Calculated properties

crystal; symmetry; case; functional; remark; highest-frequency Γ mode without LO–TO splitting [cm⁻¹]
TiPdGe (titanium palladium germanide); P-62m; under uniaxial strain of +0.5% in the [11-20] direction; r2SCAN; without LO-TO splitting; 259
AsGa5N2P2; R3m; -; MACE-MPA-0 (machine-learned potential); without LO-TO splitting; 540
HfWN (hafnium tungsten nitride); P31m; -; PBEsol; without LO-TO splitting; 639
CdTi2C; R3m; -; PBEsol; without LO-TO splitting; 660
Cd2Hg2Mg2S5Te; C2; -; HISS; without LO-TO splitting; 346
MoAs (molybdenum arsenide); P-6m2; -; PBEsol; without LO-TO splitting; 298
BaPd2Zn intermetallic; R-3m; -; PBEsol; without LO-TO splitting; 205
TiCuCoAl intermetallic; F-43m; using the TiIrCoAl cell parameters; HSE06; without LO-TO splitting; 296
ordered Mg0.2Zn0.8O; I4/mmm; +0.75% biaxial strain parallel to (100); PBEsol; without LO-TO splitting; 540
Pd2Au2Zn; I4/mmm; -; PBEsol; without LO-TO splitting; 222
HKO2Se; P2_1/m; using the KSeO2F cell parameters; PBEsol; without LO-TO splitting; 1847
MgCd2Zn2S5 (magnesium cadmium zinc sulfide); Imm2; -; HSE06; without LO-TO splitting; 388
Br4Rb2Te; I4/mmm; -; PET-OMat-S (machine-learned potential); without LO-TO splitting; 153
Ga3InPSb3; P3m1; under uniaxial strain of -1% in the [0001] direction; GAM; without LO-TO splitting; 322
ScInAl2N4 (scandium indium aluminum nitride); P-4m2; at 5 GPa; PBEsol; without LO-TO splitting; 756
Ba2F2FeO2; I4/mmm; using the Sr2FeO2F2 cell parameters; PBEsol; without LO-TO splitting; 468
Cu2SnTe3 (copper tin telluride); Imm2; -1.6% biaxial strain parallel to (001); PBEsol; without LO-TO splitting; 188
Rh4Pt intermetallic; I4/m; -; r2SCAN; without LO-TO splitting; 208
YScGa2N4; P4mm; on the lattice of YScIn2N4; LC-ωPBE; "doubtful: this method may have relaxed the cell to another structure than the given one; without LO-TO splitting"; 817
Al3As2InP2; Amm2; -; r2SCAN; without LO-TO splitting; 408
LaEuPo2; P4/mmm; +2.25% shear strain between [001] and [100]; PBEsol; without LO-TO splitting; 132
Ge2O8TiZr; Immm; -; rigid-ion Morse (force field); without LO-TO splitting; 1006
La5Si (lanthanum silicide); Cmmm; -; PET-OMat-S (machine-learned potential); without LO-TO splitting; 147
AsCd4Cs2K2P3; Cm; at 2 GPa; r2SCAN; without LO-TO splitting; 312
TaZnGe2 (tantalum zinc germanide); P4/nmm; -; PET-OMat-S (machine-learned potential); without LO-TO splitting; 222
In2GaAl2P5 (indium gallium aluminum phosphide); I-4m2; -; GFN1-xTB (tight binding); without LO-TO splitting; 386
TiTaAl2 intermetallic; Cmmm; -; SevenNet-0 (machine-learned potential); without LO-TO splitting; 312
CdMgSeTe; R3m; -; PET-OMAD-S (machine-learned potential); without LO-TO splitting; 241
CuLiNaPS4; I-4; -0.8% biaxial strain parallel to (001); PBEsol; without LO-TO splitting; 517
AsCaLaTe; R3m; -; PET-OMAD-S (machine-learned potential); without LO-TO splitting; 192
ordered Sc0.625Ga0.375N; Pmmm; -; PET-OMAD-S (machine-learned potential); without LO-TO splitting; 690
V2Ag3Zn intermetallic; P4/mmm; -; PET-OMAD-S (machine-learned potential); "not the ground state; without LO-TO splitting"; 240